compound & case & method & remark & mean bond length ⟨r⟩ of the stretching bonds [Å] \\
\hline
SiO$_2$ (amorphous, surface OH: 4.1 nm⁻²) & band of the Si-O stretch of OH bonded to Mo and Si (one mode per cell) at the reacting site before the step O-H* + O-MoCl4* → (O)2MoCl3* + HCl (earlier: MoCl5 binds at O-H and loses Cl as HCl), 1.5 nm² surface cell & rev-vdW-DF2 & one small patch, and a learned potential made the glass & 1.678 \\